crystal  functional  remark  activation barrier from reactants adsorbed at infinite separation [eV]
cyclo[C(CHCH3)CHCHCHCH]* + O* → cyclo[C(CHCH2)CHCHCHCH]* + OH* on Mo(110)  rev-vdW-DF2  this method missed its lab check  1.12
the reaction CH3C(CH2)CC(CH2)CH3* + O* → CH3C(CH)CC(CH2)CH3* + OH* on Ru(10-11)  optB88-vdW//rev-vdW-DF2  the same calculation in rev-vdW-DF2 missed its lab check  1.18
the reaction RhCp(CO)2* + H* → Rh(CO)2* + CpH* on Rh(211)  r2SCAN+rVV10//rev-vdW-DF2  the same calculation in rev-vdW-DF2 missed its lab check; a bond is so stretched that an adsorbate may be little more than its pieces; the saddle is only one stage's, and another may be higher; DFT didn't follow the whole path; the slab's lower magnetic state isn't used  0.92